Calculated properties

Task: estimate the r2SCAN+D3(BJ) result for an ultrathin sheet of VOF₃ (Cmc2₁, orthorhombic) (1 layer).
Answer: ionisation energy 10.39 eV

Task: estimate the hybrid DFT (HSE06) result for the KTlS (100) surface (P2₁/m, monoclinic) (11.1 Å film).
Answer: ionisation energy 3.77 eV

Task: estimate the MS1 result for the point defect V_Se× (site 2 of 3) in a sheet of HfSnSSe₃ (24-atom cell).
Answer: ionisation energy 5.94 eV

Task: estimate the TASK result for the (001) surface of FeSeS (P213) (8.3 Å film).
Answer: ionisation energy 4.81 eV

Q: What does rVV10 give for an ultrathin sheet of BaSbSe₂F (P2₁/c, monoclinic) (2 layers)?
A: The ionisation energy is 5.69 eV.

Q: What does HSEsol give for the Ga₅N₂P₃ (100) surface (Imm2, orthorhombic) (7.1 Å film)?
A: The ionisation energy is 5.99 eV.

Task: estimate the DFT (r2SCAN) result for the (11-20) surface of Ba2SeTe (R-3m) (14.3 Å film).
Answer: ionisation energy 4.09 eV

Q: What does DFT (r2SCAN) give for the MgZn₂Se₃ (100) surface (I4̄m2, tetragonal) (10.1 Å film)?
A: The ionisation energy is 6.10 eV.